FeOsO4 [I41md]
functional: r²SCAN+U with independent particles and r²SCAN+U's gap, at long wavelengths
long-wavelength birefringence in the independent-particle approximation: 0.253
n(0) (IPA): 3.50

YZr$_{3}$Pt$_{4}$Sn$_{3}$Sb [P-43m]
functional: r²SCAN with independent particles and HSE06's gap, at long wavelengths
long-wavelength birefringence in the independent-particle approximation: 0.000
n(0) (IPA): 3.89

LaSb$_{3}$Te$_{7}$Se$_{2}$ [R3m]
functional: an independent-particle absorption spectrum (r²SCAN, shifted to HSE06's gap)
long-wavelength birefringence in the independent-particle approximation: 0.589
polarization anisotropy of the absorption onset: 0.02 eV
n(0) (IPA): 5.08
electronic contribution to the relative permittivity at the independent-particle level: 25.80
photovoltaic efficiency limit for an absorber thickness of 50 nm: 8.4 %
calculated absorption onset offset E$_{onset}$ − E$_{g}$: 0.12 eV

Ga$_{2}$Ti$_{6}$O$_{13}$ [C2/m]
functional: r²SCAN with independent particles and HSE06's gap, at long wavelengths
long-wavelength birefringence in the independent-particle approximation: 0.058
n(0) (IPA): 2.32

InS [P6$_{3}$/mmc]
functional: r²SCAN+rVV10 with independent particles and HSE06's gap, at long wavelengths
long-wavelength birefringence in the independent-particle approximation: 0.128
n(0) (IPA): 2.58

DyHS [P6$_{3}$/mmc]
functional: r²SCAN+rVV10 with independent particles and HSE06's gap, at long wavelengths
long-wavelength birefringence in the independent-particle approximation: 0.086
n(0) (IPA): 2.61

KCdAs [P63/mmc]
functional: r²SCAN+rVV10 with independent particles and HSE06's gap, at long wavelengths
long-wavelength birefringence in the independent-particle approximation: 1.336
n(0) (IPA): 3.26

Ba$_{2}$ZnTeO$_{6}$ [R-3m]
functional: r²SCAN+rVV10 with independent particles and HSE06's gap, at long wavelengths
long-wavelength birefringence in the independent-particle approximation: 0.004
n(0) (IPA): 1.94

GaAlSb$_{2}$ [P-4m2]
functional: r²SCAN+rVV10 with independent particles and HSE06's gap, at long wavelengths
long-wavelength birefringence in the independent-particle approximation: 0.002
n(0) (IPA): 3.40

GaGe2AsH2Cl2 [P3m1]
functional: r²SCAN with independent particles and HSE06's gap, at long wavelengths
long-wavelength birefringence in the independent-particle approximation: 0.541
n(0) (IPA): 2.45

Na$_{2}$Cu$_{2}$SeS [Pmmn]
functional: r²SCAN+rVV10 with independent particles and HSE06's gap, at long wavelengths
long-wavelength birefringence in the independent-particle approximation: 0.497
n(0) (IPA): 2.49

Tl$_{11}$Nb$_{3}$O$_{12}$(TeO$_{3}$) [R3]
functional: r²SCAN with independent particles and HSE06's gap, at long wavelengths
long-wavelength birefringence in the independent-particle approximation: 0.013
n(0) (IPA): 2.08

HfSi [F-43m]
functional: r²SCAN with independent particles and G0W0's gap, at long wavelengths
long-wavelength birefringence in the independent-particle approximation: 0.000
n(0) (IPA): 4.43

zinc-blende SnC
functional: an independent-particle absorption spectrum (r²SCAN, shifted to HSE06's gap)
long-wavelength birefringence in the independent-particle approximation: 0.000
polarization anisotropy of the absorption onset: 0.00 eV
n(0) (IPA): 2.83
electronic contribution to the relative permittivity at the independent-particle level: 8.02
calculated absorption onset offset E$_{onset}$ − E$_{g}$: 0.02 eV

Li$_{2}$MgSi$_{4}$Se$_{2}$S$_{2}$ [P-3m1]
functional: r²SCAN+rVV10 with independent particles and HSE06's gap, at long wavelengths
long-wavelength birefringence in the independent-particle approximation: 0.092
n(0) (IPA): 2.63

Hg$_{2}$WO$_{4}$ [C2/c]
functional: r²SCAN with independent particles and HSE06's gap, at long wavelengths
long-wavelength birefringence in the independent-particle approximation: 0.410
n(0) (IPA): 2.33